Simulation summary

## TiNb3 [P4/mmm, no. 123]
PET-OMAD-S (machine-learned potential) results
bulk modulus: 133 GPa